First-principles data

Formula & System & Method & Mean Gd charge state from Bader partitioning, positive for electron loss [e] & Mean Hf charge state from Bader partitioning, positive for electron loss [e] & Mean Zr charge state from Bader partitioning, positive for electron loss [e] & Mean O charge state from Bader partitioning, positive for electron loss [e] \\
\hline
monoclinic (P21/c) Hf0.75Zr0.25O2 with Gd on 6.25% of the cation sites and compensating vacancies on 1.56% of the O sites & stress-free, one quasi-random Hf23Zr7Gd2O63 cell & r²SCAN+rVV10 & 2.20 & 2.72 & 2.68 & -1.36 \\